Simulation summary

Q: What does r2SCAN give for HfTa5C5 [Cm, #8]?
A: The volume is 12.2 Å³/atom.

Q: What does r2SCAN+rVV10 give for the (110) surface of Cu2Ga2Te3Se [C2]?
A: The surface energy is 0.55 J/m2.